Task: estimate the GGA-PBE result for antifluorite magnesium plumbide (+2% axial strain along [110] at fixed cross-section).
Answer: lowest optical phonon at the zone centre (negative if imaginary) 160.0 cm⁻¹

Task: estimate the GGA-PBE result for InGaAlN₃ [Cc, No. 9] (ε_[010] = +1.6%, uniaxial).
Answer: calculated smallest direct gap 1.512 eV

Task: estimate the GGA-PBE result for B1 niobium carbide.
Answer: density 7.737 g/cm³, mean distance to the nearest neighbour 2.241 Å, lattice constant a 4.483 Å and mean distance from the Nb site to its 6 nearest neighbours 2.241 Å
Experimentally, it has a density of 7.8 g/cm³ (fcc, pyrolytic deposit) and a = 4.471 Å (cubic).

Q: What does MACE-MPA-0 (machine-learned potential) give for WPt₂ [Immm, No. 71]?
A: The lowest optical phonon at the zone centre (negative if imaginary) is 86.82 cm⁻¹.

Q: What does GGA-PBEsol give for Sn₃TeSe₅ [P31m, No. 157]?
A: The volume is 27 Å³/atom.

Task: estimate the SevenNet-0 (machine-learned potential) result for ordered MgGe₀.₅Si₀.₅O₃ [R3, No. 146].
Answer: elastic constant C44 75.52 GPa, Poisson's ratio (Hill average) 0.274, longitudinal speed of sound in a polycrystal 8.417 km/s, transverse speed of sound in a polycrystal 4.696 km/s and elastic Debye temperature 732.8 K

Task: estimate the GGA-PBEsol result for Hf₂PtNiSn₂ [R3m, No. 160] ((0001) in-plane biaxial strain of +0.75%).
Answer: volume 20 Å³/atom

Task: estimate the GGA-PBEsol result for 4H-silicon carbide (initial symmetry P63mc, configuration 2).
Answer: energy relative to the P3m1 structure -0.30 meV/atom